Simulation summary

At the r2SCAN meta-GGA level, S-for-Co substitution at the fluorite CoSi2 Σ3 (112)[1-10] STGB (on a Co site at a distance of 3.2 Å from the grain boundary plane, 1 solute atom per 1.04 nm² of boundary) (remark: not checked against measurements) shows a segregation energy from a substitutional site in bulk CoSi2 (negative if bound) of 0.72 eV.
At the r2SCAN meta-GGA level, Si substituting for Co at the coincidence interface of Si-terminated CoSi2(111) with β-Si3N4(0001) (substituting on the most compressed Co site, one antisite atom per 0.49 nm², matched at 4:1 surface cells, rotated by 0°, Si3N4 strained by -1.2% and -1.2%) (remark: not checked against measurements; an idealized interface, with no sites tried inside the Si3N4) shows a segregation energy from a substitutional site in bulk CoSi2 (negative if bound) of 0.51 eV.
At the r2SCAN meta-GGA level, substitutional C on the Si site at the Si-terminated CoSi2(111)/Ru(0001) coincidence interface (substituting on the most open Si site, one solute atom per 0.86 nm², matched at 7:13 surface cells, rotated by 5.2°, Ru strained by 2% and 2%) (remark: not checked against measurements; an idealized interface, with no sites tried inside the Ru) shows a segregation energy from a substitutional site in bulk CoSi2 (negative if bound) of 0.22 eV.
At the r2SCAN meta-GGA level, P-for-Si substitution at the Si-terminated CoSi2(111)/Ta-terminated TaN(0001) (WC-type) CSL interface (substitutional at the Si site under greatest compression, 0.86 nm² per solute, 7:12 supercell matching, rotation 10.9°, in-plane strain in TaN of -2.2% and -2.2%) (remark: not checked against measurements; an idealized interface, with no sites tried inside the TaN) shows a segregation energy from a substitutional site in bulk CoSi2 (negative if bound) of -0.28 eV.